Calculated properties

compound & space group & method & remark & result \\
\hline
zinc gallium arsenide ZnGa2As2 & P3, trigonal & r²SCAN+rVV10 & - & V/N 21.1 A^3/atom \\
hexagonal FeInO3 & - & r²SCAN+U & - & magnetisation with non-collinear order allowed 0.00 T; net magnetization per magnetic atom after relaxation of the spin directions 0.00 Bohr magnetons \\
BiGeRuO7 & Cc & r²SCAN+rVV10 & - & theoretical minimum direct band gap 0.36 eV \\
chromium vanadium oxide CrV3O8 & P-1, triclinic & r²SCAN+U & - & G-modulus 59 GPa; Young's modulus E 158 GPa \\
Pt2MnAl intermetallic & I4/mmm, tetragonal & r2SCAN & - & formation enthalpy -0.88 eV atom⁻¹ \\
Co3In intermetallic & P4/nmm, tetragonal & r2SCAN & the magnetic order is undecided & max. atomic moment 1.95 Bohr magnetons; magnitude of the spin polarisation of the Fermi-level density of states 50 %; lowest energy among non-FM spin configurations, referenced to FM 0.0 meV per magnetic atom \\
Cu3SF & P31c, trigonal & PET-MAD, harmonic, on a structure that the potential relaxed and DFT didn't & - & wavenumber of the lowest-lying q = 0 optical phonon computed with an ML potential (negative for an unstable mode) 58 1/cm; highest Γ-point phonon frequency without LO-TO splitting (machine-learning potential) 375 1/cm; lowest cell-doubling zone-boundary phonon frequency (MLIP, imaginary modes shown as negative) 42 1/cm; wavenumber of the largest imaginary mode from a machine-learned force field (written as negative, 0 if absent) 0 1/cm; phonon ω_max (MLIP) 375 1/cm; average phonon frequency from a machine-learning interatomic potential 185 1/cm \\
MgOs2O6 & P42/mnm & HSE06 & - & V/N 10.7 A^3/atom \\
TlAgHg2Si2O2F12 & P1, triclinic & HSEsol & - & net magnetization 0.00 μ_B/atom \\
Cu3MgSi4O12 & P-1, triclinic & r²SCAN+U & - & K_0 83 GPa \\
Heusler TiMnCo2(331) surface & - & r2SCAN & - & work function 4.14 eV \\
Ni3Pd5Cu4 intermetallic & P4/mmm, tetragonal & r2SCAN & - & theoretical density 10.45 g/cc; energy relative to the most stable decomposition products 30 meV/atom; cohesive energy per atom 4.22 eV atom⁻¹; D(E_F) 0.57 per eV per atom \\